{"formula": "Si", "case": "Clᵢ-Se_Si associate, defect charge of +1", "xc": "DFT (r2SCAN)", "remark": "such values missed their lab check; one k-point can split like atoms by about 0.3 eV; the frozen core may make Si's shifts 10 to 20% too large", "Si 2p binding-energy shift from the defect-free crystal in the initial-state approximation (average of 2 atoms 2.5 Å from the defect center) [eV]": 0.96, "defect-induced change in the 2p binding energy of one silicon atom 2.7 Å from the center of the defect (initial-state model, relative to the perfect crystal) [eV]": 0.92, "defect-induced change in the 2p binding energy of one silicon atom 3.3 Å from the center of the defect (initial-state model, relative to the perfect crystal) [eV]": 0.59, "Si 2p binding-energy shift from the defect-free crystal in the initial-state approximation (average of 2 atoms 3.7 Å from the defect center) [eV]": 0.43, "Si 2p binding-energy shift from the defect-free crystal in the initial-state approximation (average of 2 atoms 3.8 Å from the defect center) [eV]": 0.43, "Si 2p binding-energy shift from the defect-free crystal in the initial-state approximation (average of 2 atoms 3.9 Å from the defect center) [eV]": 0.23}